According to transition-state theory on r2SCAN+rVV10, H2 adsorbed on a-SiO2 slab with 4.1 OH per nm² following Mo(CO)6 → Mo(CO)5(ads) + CO(g) (supercell area 1.45 nm², p_gas = 10 Pa) (remark: not checked against measurements; one patch of a glass that a learned potential made; the slab has a lower form) has a log10 of the equilibrium fractional coverage of the molecular (non-dissociated) precursor state at 250 °C, ignoring its reactions of -6.3.